We ran DFT-r2SCAN on SnAlMg4 (P4/mmm) and found that its near-Fermi-level density of states (DOS, window half-width ≈ 0.2 eV) is 0.333 states/eV per atom, its direction-averaged Drude plasma frequency is 4.396 eV, its intraband plasma frequency ωp (E ∥ ab) is 4.554 eV, its free-carrier plasma energy in the c direction is 4.061 eV, its bulk resistivity × MFP, directional mean is 19.87 10⁻¹⁶ Ω m² and its basal-plane ρλ is 18.89 10⁻¹⁶ Ω m².
When AlB2-type tantalum diboride (ε_biax = +1.2% in the (10-10) plane) is calculated with SCAN, the near-Fermi-level density of states (DOS, window half-width ≈ 0.2 eV) is 0.336 states/eV per atom, the average vF is 8.921 10⁵ m/s, the strain energy is 5.038 meV per atom and the half-trace of the in-plane stress tensor (compression negative) is 7.681 GPa.
We ran DFT-HSE06 on Zr2N (I41/amd) (ε_biax = +4.5% in the (001) plane) and found that its near-Fermi-level density of states (DOS, window half-width ≈ 0.2 eV) is 0.421 states/eV per atom, its strain energy is 68.61 meV per atom and its half-trace of the in-plane stress tensor (compression negative) is 13.34 GPa.
When Au4ZrMg2Ge (P4/mmm) (using the Mg2ZrRh4Ge cell parameters) is calculated with rVV10, the near-Fermi-level density of states (DOS, window half-width ≈ 0.2 eV) is 0.438 states/eV per atom.
When δ-Al3Pd2 (P-3m1) (ε_biax = +2% in the (11-20) plane) is calculated with WC, the near-Fermi-level density of states (DOS, window half-width ≈ 0.2 eV) is 0.241 states/eV per atom.
When InZnTiNb (P4mm) (using the HfTiZnIn cell parameters) is calculated with DFT-PBEsol, the near-Fermi-level density of states (DOS, window half-width ≈ 0.2 eV) is 0.730 states/eV per atom, the average vF is 2.959 10⁵ m/s, the direction-averaged Drude plasma frequency is 3.666 eV, the intraband plasma frequency ωp (E ∥ ab) is 4.272 eV, the bulk resistivity × MFP, directional mean is 15.28 10⁻¹⁶ Ω m² and the basal-plane ρλ is 11.34 10⁻¹⁶ Ω m².
We ran DFT-PBEsol on MoPt2 (Immm) (-1.6% biaxial strain in the (100) plane) and found that its near-Fermi-level density of states (DOS, window half-width ≈ 0.2 eV) is 0.600 states/eV per atom, its average vF is 5.337 10⁵ m/s, its strain energy is 14.21 meV per atom and its half-trace of the in-plane stress tensor (compression negative) is -9.735 GPa.
When SnSc3O (Pm-3m) is calculated with WC, the near-Fermi-level density of states (DOS, window half-width ≈ 0.2 eV) is 0.990 states/eV per atom.